DFT results

Compound, System, Theory, Remark, Result
pristine Co(0001), "surface Co atom (bonded to H and 9 Co, and to B of the adsorbate; 0.1 Å above the adsorbate-free surface's top heavy atom; one of 2 alike) beside the adsorbed product of the step BH3 → BH2* + H*, coverage 1.19 per nm²", r2SCAN ΔSCF on r2SCAN+rVV10 geometries, "its lab check passed, but had no case like this; the product may have lower forms; about the mean of a spin-split line", core-level Co 2p3/2 binding-energy shift (relative to the substrate's own line) -0.05 eV; initial-state part of the Co 2p3/2 shift (relative to the substrate's own line) -0.09 eV; final-state (screening) part of the Co 2p3/2 shift (relative to the substrate's own line) 0.04 eV
non-polar orthorhombic (Pbcn) HfO2 with N on 3.12% of the anion sites and H on 3.12% of the anion sites, "stress-free, Hf32O60N2H2 cell", LDA, not checked against measurements, energy relative to the polar Pca21 phase 152.2 meV per formula unit